DFT-r2SCAN predicts that Y3Ag4SnS8 (R-3m) has an Ag 4d orbital occupancy per atom of 9.9, a centre of gravity of the occupied Ag 4d states with respect to the Fermi energy of -3.59 eV, an Y 4d orbital occupancy per atom of 1.8, a Sn 5s orbital occupancy per atom of 1.6, a centre of gravity of the occupied Sn 5s states with respect to the Fermi energy of -6.40 eV and a Sn 5p orbital occupancy per atom of 1.8.
DFT-r2SCAN predicts that CaNa₂O₁₂P₄ (P4/nbm) has a P 3p orbital occupancy per atom of 1.1, a centre of gravity of the occupied P 3p states with respect to the top of the valence band of -5.50 eV, an O 2p orbital occupancy per atom of 5.1 and a centre of gravity of the occupied O 2p states with respect to the top of the valence band of -2.65 eV.
DFT-r2SCAN predicts that LaNiRhSnAs (P4/nmm) has a La 5d orbital occupancy per atom of 2.2, a centre of gravity of the occupied La 5d states with respect to the Fermi energy of -2.81 eV, a La 4f orbital occupancy per atom of 0.2, a centre of gravity of the occupied La 4f states with respect to the Fermi energy of -1.89 eV, a Ni 3d orbital occupancy per atom of 8.8 and a centre of gravity of the occupied Ni 3d states with respect to the Fermi energy of -2.11 eV.
DFT-r2SCAN gives Bi₃O₇Pt (C222₁) an O 2p orbital occupancy per atom of 4.9 and a centre of gravity of the occupied O 2p states with respect to the Fermi energy of -3.67 eV.
DFT-r2SCAN predicts that CsNaHfO3 (Cmcm) has a Cs 5p orbital occupancy per atom of 5.9, a centre of gravity of the occupied Cs 5p states with respect to the top of the valence band of -6.98 eV, a Hf 5d orbital occupancy per atom of 1.9, a centre of gravity of the occupied Hf 5d states with respect to the top of the valence band of -2.28 eV, an O 2p orbital occupancy per atom of 5.1 and a centre of gravity of the occupied O 2p states with respect to the top of the valence band of -1.44 eV.
DFT-r2SCAN predicts that Y2Ga3Al3 (Pmmm) has an Al 3p orbital occupancy per atom of 1.9 and a centre of gravity of the occupied Al 3p states with respect to the Fermi energy of -3.37 eV.
r²SCAN+rVV10 predicts that ordered GeBr₁.₅Cl₀.₅ (C2/m) has a Ge 4s orbital occupancy per atom of 1.9, a centre of gravity of the occupied Ge 4s states with respect to the top of the valence band of -6.11 eV, a Ge 4p orbital occupancy per atom of 1.6, a Br 4p orbital occupancy per atom of 5.2, a centre of gravity of the occupied Br 4p states with respect to the top of the valence band of -2.37 eV and a Cl 3p orbital occupancy per atom of 5.3.
DFT-r2SCAN predicts that Ca₄GaSb (Pnma) has a Ga 4s orbital occupancy per atom of 1.6, a centre of gravity of the occupied Ga 4s states with respect to the top of the valence band of -5.76 eV, a Ga 4p orbital occupancy per atom of 4.0, a centre of gravity of the occupied Ga 4p states with respect to the top of the valence band of -0.99 eV, a Sb 5s orbital occupancy per atom of 1.8 and a centre of gravity of the occupied Sb 5s states with respect to the top of the valence band of -9.43 eV.
r²SCAN+rVV10 predicts that ordered Rb₀.₅K₁.₅Te (P4̄m2) has a Te 5p orbital occupancy per atom of 5.4 and a centre of gravity of the occupied Te 5p states with respect to the top of the valence band of -0.26 eV.
DFT-r2SCAN gives Br₂O₂U (Pnma) a U 6d orbital occupancy per atom of 1.8, a centre of gravity of the occupied U 6d states with respect to the top of the valence band of -3.44 eV, a U 5f orbital occupancy per atom of 2.7, a centre of gravity of the occupied U 5f states with respect to the top of the valence band of -2.40 eV, an O 2p orbital occupancy per atom of 4.1 and a centre of gravity of the occupied O 2p states with respect to the top of the valence band of -3.52 eV.
r²SCAN+U predicts that FeO₆SbTi (P3̄1c) has a Fe 3d orbital occupancy per atom of 5.6, a centre of gravity of the occupied Fe 3d states with respect to the top of the valence band of -5.95 eV, a Ti 3d orbital occupancy per atom of 1.9, a centre of gravity of the occupied Ti 3d states with respect to the top of the valence band of -3.18 eV, a Sb 5s orbital occupancy per atom of 0.7 and a centre of gravity of the occupied Sb 5s states with respect to the top of the valence band of -7.96 eV.
r²SCAN+rVV10 predicts that Br₄CeCl₂K₂ (C2/m) has a K 3p orbital occupancy per atom of 6.0, a centre of gravity of the occupied K 3p states with respect to the top of the valence band of -12.04 eV, a Ce 5d orbital occupancy per atom of 2.1, a Ce 4f orbital occupancy per atom of 1.0, a centre of gravity of the occupied Ce 4f states with respect to the top of the valence band of -0.77 eV and a Br 4p orbital occupancy per atom of 5.4.
DFT-r2SCAN gives TaGa2Al (I4/mmm) an Al 3p orbital occupancy per atom of 1.8 and a centre of gravity of the occupied Al 3p states with respect to the Fermi energy of -5.15 eV.
r²SCAN+rVV10 gives C₁₂H₉CdCl₂N₃ (P1̄) a Cd 4d orbital occupancy per atom of 10, a centre of gravity of the occupied Cd 4d states with respect to the top of the valence band of -6.93 eV, a C 2p orbital occupancy per atom of 2.8, a centre of gravity of the occupied C 2p states with respect to the top of the valence band of -5.05 eV, a N 2p orbital occupancy per atom of 3.7 and a centre of gravity of the occupied N 2p states with respect to the top of the valence band of -5.09 eV.
r²SCAN+rVV10 predicts that IIn (Cmcm) has an In 5s orbital occupancy per atom of 1.8, a centre of gravity of the occupied In 5s states with respect to the top of the valence band of -3.44 eV, an In 5p orbital occupancy per atom of 1.2, an I 5p orbital occupancy per atom of 5.2 and a centre of gravity of the occupied I 5p states with respect to the top of the valence band of -2.64 eV.
DFT-r2SCAN gives La2TiRh4As3 (P-4m2) a Rh 4d orbital occupancy per atom of 8.3, a centre of gravity of the occupied Rh 4d states with respect to the Fermi energy of -2.98 eV, an As 4s orbital occupancy per atom of 1.5, a centre of gravity of the occupied As 4s states with respect to the Fermi energy of -11.97 eV, an As 4p orbital occupancy per atom of 3.5 and a centre of gravity of the occupied As 4p states with respect to the Fermi energy of -4.28 eV.
DFT-r2SCAN gives Cm3AsS5Cl2 (Cc) a number of electrons in occupied 6d states per curium atom of 1.8, a number of electrons in occupied 5f states per curium atom of 7.1, an ε_5f − E_VBM (Cm, occupied states) of -2.37 eV, an As 4s orbital occupancy per atom of 1.7, a centre of gravity of the occupied As 4s states with respect to the top of the valence band of -10.33 eV and an As 4p orbital occupancy per atom of 2.7.
DFT-r2SCAN predicts that InLa₂Rh₄Sb₃ (P4̄m2) has a La 5d orbital occupancy per atom of 2.1, a centre of gravity of the occupied La 5d states with respect to the Fermi energy of -2.42 eV, a La 4f orbital occupancy per atom of 0.2, a centre of gravity of the occupied La 4f states with respect to the Fermi energy of -1.78 eV, a Rh 4d orbital occupancy per atom of 8.5 and a centre of gravity of the occupied Rh 4d states with respect to the Fermi energy of -2.54 eV.
r²SCAN+rVV10 gives C₁₅H₁₁AgCl₃N₅O₃ (P1̄) a N 2p orbital occupancy per atom of 2.8, a centre of gravity of the occupied N 2p states with respect to the top of the valence band of -5.25 eV, a H 1s orbital occupancy per atom of 0.7, a centre of gravity of the occupied H 1s states with respect to the top of the valence band of -6.57 eV, a Cl 3p orbital occupancy per atom of 5.1 and a centre of gravity of the occupied Cl 3p states with respect to the top of the valence band of -3.77 eV.
DFT-r2SCAN predicts that MnPtCuZn (F-43m) has a Mn 3d orbital occupancy per atom of 5.5, a centre of gravity of the occupied Mn 3d states with respect to the Fermi energy of -3.25 eV, a Pt 5d orbital occupancy per atom of 9.2, a centre of gravity of the occupied Pt 5d states with respect to the Fermi energy of -3.74 eV, a Cu 3d orbital occupancy per atom of 9.8 and a centre of gravity of the occupied Cu 3d states with respect to the Fermi energy of -3.09 eV.
r²SCAN+rVV10 predicts that SbSe₂Sn₆Te₃ (C2/m) has a Sn 5s orbital occupancy per atom of 1.8, a centre of gravity of the occupied Sn 5s states with respect to the Fermi energy of -6.30 eV, a Sn 5p orbital occupancy per atom of 2.0, a Sb 5s orbital occupancy per atom of 1.6, a centre of gravity of the occupied Sb 5s states with respect to the Fermi energy of -9.30 eV and a Sb 5p orbital occupancy per atom of 3.5.
r²SCAN+U predicts that CrMnO₅Y (P2₁/c) has an Y 4d orbital occupancy per atom of 1.1, a centre of gravity of the occupied Y 4d states with respect to the top of the valence band of -3.92 eV, a Mn 3d orbital occupancy per atom of 4.9, a centre of gravity of the occupied Mn 3d states with respect to the top of the valence band of -3.95 eV, a Cr 3d orbital occupancy per atom of 4.0 and a centre of gravity of the occupied Cr 3d states with respect to the top of the valence band of -3.24 eV.
DFT-r2SCAN predicts that Bi2OSe2 (Ibam) has a Se 4p orbital occupancy per atom of 4.6 and a centre of gravity of the occupied Se 4p states with respect to the top of the valence band of -1.62 eV.
DFT-r2SCAN gives Mo₅P₄ (I4/m) a Mo 4d orbital occupancy per atom of 5.4, a centre of gravity of the occupied Mo 4d states with respect to the Fermi energy of -3.25 eV, a P 3p orbital occupancy per atom of 3.4 and a centre of gravity of the occupied P 3p states with respect to the Fermi energy of -4.42 eV.